Calculations on the (010) facet of In4AlGaAs6 in Cm (film thickness 18.9 Å) with r²SCAN yield a surface formation energy of 0.61 J/m2.
With Tersoff (force field), we obtain for the (010) facet of SiO2 in Cc (film thickness 13.2 Å) a surface formation energy of 1.64 J/m2. Measurements on SiO2 (phase not stated) find a mean surface energy of 0.287 J/m².
Calculations on the (010) surface of Nb6AsP5 in Imm2 (5.0 Å film) with SevenNet-l3i5 (machine-learned potential) yield a surface formation energy of 2.45 J/m2.
With LDA, we obtain for the (11-20) facet of Ga2Al2P3As in R3m (film thickness 5.9 Å) (remark: doubtful: it includes the strain energy of another functional's geometry) a surface formation energy of 1.04 J/m2.
Calculations on the (11-20) facet of CoCuSn in P63/mmc (film thickness 4.2 Å) with PBEsol yield a surface formation energy of 0.92 J/m2.
With PBEsol, we obtain for the (10-10) facet of Nb2CN in R-3m (film thickness 3.6 Å) a surface formation energy of 2.66 J/m2.
With vdW-DF-C09, we obtain for the (110) surface of zinc-blende CdTe in F-43m (7.0 Å film) a surface formation energy of 0.43 J/m2.
With PBE, we obtain for the (001) surface of CuSe2 in Pa-3 (12.1 Å film) (remark: doubtful: it includes the strain energy of another functional's geometry) a surface formation energy of 0.08 J/m2.
Calculations on the (110) facet of Hf2Au in I4/mmm (film thickness 6.8 Å) with PBE (remark: doubtful: it includes the strain energy of another functional's geometry) yield a surface formation energy of 1.92 J/m2.
With PBEsol, we obtain for the (001) facet of scheelite LaNbO4 (film thickness 11.5 Å) a surface formation energy of 0.73 J/m2.
With PBE, we obtain for the (110) facet of B2 FeAl (film thickness 6.1 Å) a surface formation energy of 2.01 J/m2.
Calculations on the (110) facet of TiAgAl2 in P4/mmm (film thickness 4.1 Å) with EAM (force field) yield a surface formation energy of 1.10 J/m2.
Calculations on the (010) facet of PdTeSe in C2/m (film thickness 5.9 Å) with PBE yield a surface formation energy of 0.53 J/m2.
With PBE, we obtain for the (100) facet of AgCuAs2S2 in Pmn21 (film thickness 3.9 Å) a surface formation energy of 0.25 J/m2.
Calculations on the (100) surface of SnSi4CGe4 in Imm2 (3.8 Å film) with PBE yield a surface formation energy of 0.74 J/m2.
With PBEsol, we obtain for the (10-10) facet of anti-CdI2-type Ag2F (film thickness 7.6 Å) a surface formation energy of 0.74 J/m2.
With PBE, we obtain for the (11-20) surface of CdSnPBi in R3m (4.5 Å film) a surface formation energy of 0.33 J/m2.
Calculations on the (11-20) surface of Ga2BSbAs2 in P3m1 (5.8 Å film) with PBEsol yield a surface formation energy of 0.78 J/m2.
Calculations on the (11-20) surface of wurtzite InN in P63mc (3.6 Å film) with revPBE+D3(BJ) (remark: doubtful: it includes the strain energy of another functional's geometry) yield a surface formation energy of 1.44 J/m2.
Calculations on the (110) facet of L10 NiZn (film thickness 7.7 Å) with PBE yield a surface formation energy of 1.60 J/m2.
Calculations on the (0001) facet of CaMg2Sb2 in P-3m1 (film thickness 7.5 Å) with PBE (remark: doubtful: it includes the strain energy of another functional's geometry) yield a surface formation energy of 0.61 J/m2.
With SevenNet-0 (machine-learned potential), we obtain for the (11-20) surface of MgGeN2 in P3m1 (8.0 Å film) a surface formation energy of 1.05 J/m2.
Calculations on the (11-20) facet of Mg2PCl in P3m1 (film thickness 9.9 Å) with SevenNet-l3i5 (machine-learned potential) yield a surface formation energy of 0.54 J/m2.
Calculations on the (010) facet of scotlandite (PbSO3) (film thickness 8.0 Å) with RPBE (remark: doubtful: it includes the strain energy of another functional's geometry) yield a surface formation energy of 0.37 J/m2.